Calculated properties

Sr₂UN₃Br (P-6m2, hexagonal) (temperature: 300) was studied in Boltzmann equation in r2SCAN, where its r2SCAN BTE lattice thermal conductivity at 300 K, averaged over x, y and z equals 5.26 W/(m K), its lattice thermal conductivity along the least conductive direction at 300 K (r2SCAN) equals 2.08 W/(m K), its lattice thermal conductivity anisotropy κ_max/κ_min at 300 K (r2SCAN) equals 3.3, its mean phonon Γ/ω (r2SCAN, 300 K) equals 1.6 % and its ratio of coherence conductivity κ_c to total lattice thermal conductivity κ_L at 300 K (BTE with the r2SCAN functional) equals 2 %.
ZrNiH3 (Cmcm) was studied in DFT (r2SCAN), where its lowest optical phonon frequency equals 99 cm⁻¹, its highest zone-centre vibrational wavenumber excluding the longitudinal-optical (LO) shift equals 1374 cm⁻¹ and its frequency of H vibrating in phase with its periodic images equals 1101 cm⁻¹.
Within optB86b-vdW, CsBr₂F (P4/mmm, tetragonal) is found to have a net magnetic moment μ of 0.00 μ_B/atom.
MgPt (P4/mmm, tetragonal) was studied in phonons alone in PBEsol, at 300 K, with spin-orbit coupling, where its electron-phonon resistivity at 300 K (SOC included) equals 3.04 uOhm cm and its electron mean free path at 300 K including spin-orbit coupling equals 42.9 nm.
Th2RhIrSi2 (P-6m2) was studied in DFT (r2SCAN), where its formation energy from the elements equals -1.05 eV atom⁻¹.
Within DFT (PBE), AgZnPS₄ (I-4, tetragonal) is found to have a m*_e along the lightest axis of 0.32 m₀, a largest principal value of the conduction-band effective mass tensor of 0.47 m₀, an electron density-of-states effective mass of 0.34 m₀, an interband spacing to the next-higher band at the electron band edge of 0.99 eV, a smallest vertical gap to the next band up among states near the conduction band edge of 0.89 eV and a hole effective mass in the lightest direction of 0.79 m₀.
Li4TeO5 (P-1) was studied in hybrid DFT (HSE06), where its calculated minimum direct band gap equals 5.22 eV, its calculated electronic band gap E_g with SOC included equals 5.07 eV, its crystallographic density D_x equals 4.28 g/cm3 and its E_compound − E_competing phases equals -34 meV atom⁻¹.
Within DFT (r2SCAN), BaSi₂O₅ (Pnma, orthorhombic) is found to have a net magnetic moment μ of 0.00 μ_B/atom.
Within r2SCAN+rVV10, MoIrB₂ (Imm2, orthorhombic) is found to have an average volume per atom of 10.7 Å³/atom.
Within r2SCAN+rVV10, LuZn₂ (Imma, orthorhombic) is found to have a spectral width of the hyperbolic region of 0.00 eV, a chroma of 13, a L* of 80, a CIE a* of 1, a CIE b* of 13 and a lowest of the three principal plasma energies of 4.26 eV.
Within r2SCAN+rVV10, NaGaI₄ (Pc, monoclinic) is found to have a formation energy from the elements of -0.84 eV atom⁻¹.
La₃Ge₄Br (P-4m2, tetragonal) was studied in r2SCAN+rVV10, from the Fermi surface, where its mean intraband plasma frequency equals 1.63 eV.